Compound; Symmetry; System; measured; Functional; Remark; Result
hexagonal FeRbCl3; P63/mmc, hexagonal; -; a = 7.06, c = 6.02 Å (CsNiCl3 type); r2SCAN meta-GGA; -; "lattice constant a 7.113 Å; c-axis length 5.882 Å; mass density 3.191 g/cc; average nearest-neighbor distance 2.692 Å; minimum distance between any two atoms 2.475 Å"
β-PbLi (1 1 0); -; 12.4 Å thick film; -; r2SCAN+D3(BJ); doubtful: it includes the strain energy of another functional's geometry; surface energy per unit area 0.63 J/m^2
trigonal HfSSe; P3m1, trigonal; neutral copper interstitial, simulation box of 36 atoms; -; DFT-LDA; -; calculated energy gap between occupied and unoccupied states 0.000 eV
monoclinic AlGaInSb2As; C2, monoclinic; -; -; MACE-MPA-0 (machine-learned potential); -; B0 49 GPa
fcc tin; -; -; Sn (white tin, I41/amd): density 7.3 g/cm³ (293 K); DFT (PBEsol); -; "lattice constant a 4.728 Å; mass density 7.460 g/cc; average nearest-neighbor distance 3.343 Å; minimum distance between any two atoms 3.343 Å"
orthorhombic La4N2Se3 (1 0 0); Pnnm, orthorhombic; 10.8 Å thick film; -; DFT (PBE); -; calculated direct gap Eg,dir 0.986 eV
MgAlB4; Immm; (100) surface, 4.6 Å film; -; DFT-LDA; -; D(E) averaged from about 0.2 eV below to about 0.2 eV above EF 0.357 states/eV per atom
alpha-molybdenum disilicide (1 1 0); -; 9.0 Å thick film; -; r2SCAN meta-GGA; -; Fermi-level density of states 0.292 states/eV per atom
hexagonal lithium zinc antimonide (10-10); -; 3.9 Å thick film; -; DFT (PBE); -; surface energy per unit area 0.63 J/m^2
Ag5CuSn6; R-3; -; -; RPBE; -; D(E) averaged from about 0.4 eV below to about 0.4 eV above EF 0.374 states/eV per atom
GeSn4SiN8; Pm; -; -; DFT (PBEsol); -; atomic volume 14.7 Å³ per atom
cadmoselite (cadmium selenide); -; (11-20)-oriented surface, 4.3 Å thick film; CdSe (P63mc): electron affinity 4.95 eV (approximate value); BLYP+D3(BJ); -; electron affinity 3.57 eV